Calculated properties

Task: estimate the one-shot HSE06 on r2SCAN+rVV10 orbitals and geometries result for a free-standing cubic (P-43m) HfO₂(111) slab with 5 cation layers (bare slab, symmetry preserved) (remark: not checked against measurements).
Answer: energy of the crystal that it was cut from relative to the bulk monoclinic (P21/c) phase 184.8 meV per cation

Task: estimate the LDA on r2SCAN+rVV10 geometries result for a free-standing (100) film of 2 cation layers cut from polar orthorhombic (Pca21) Hf0.5Zr0.5O2 (polar axis c, Hf and Zr in alternate planes, in-plane lattice relaxed, with areas as cut, bare, faces named by its polarization as cut) (remark: not checked against measurements).
Answer: energy of the crystal that it was cut from relative to the bulk monoclinic (P21/c) phase 43.3 meV per cation